First-principles data

Mg2GeO4 (space group P-3m1); DD-r2SCANH; computed lowest direct bandgap 7.431 eV [measured: Mg2GeO4 (spinel, Fd-3m): optical gap 5.1 eV (film, spectroscopic ellipsometry)]